Simulation summary

With PBEsol, we obtain for Sn substituting for Si in ZrFe10Si2 (C2/m) (1 in 4) a unit cell dimension a of 9.416 Å, a cell parameter along the b axis of 8.234 Å, a c-axis lattice parameter of 4.671 Å, a mean distance between the dopant and its 10 nearest neighbours of 2.572 Å and a relative change in volume per atom of 4.012 %. With PBEsol, we obtain for rhodium on the cobalt site (RhCo) in CoIr9Ru2 (No. 123) (site fraction 1/4) a unit cell dimension a of 3.798 Å, a c-axis lattice parameter of 11.39 Å, a mean distance between the dopant and its 12 nearest neighbours of 2.696 Å and a relative change in volume per atom of 0.477 %.